Computed values

Crystal, Space group, Method, Formation energy from the elements [eV/atom]
TaSb₃O₈, Pc, r²SCAN, -1.96
Zr4TiN5, I4/m, r²SCAN, -1.90
magnesium zinc phosphide MgZn₂P₂, P4₂/nmc, r2SCAN+rVV10, -0.44
barium platinum arsenide BaPtAs₂, Cmcm, r²SCAN, -0.97
gallium bismuth antimonide Ga₂BiSb, I4̄2d, r2SCAN+rVV10, -0.10
InGeTe₃, R3̄, HSE, -0.27
Cd2ZnS3, Cmc21, r²SCAN, -0.86
NiSbAs, Pmn21, r2SCAN+rVV10, -0.24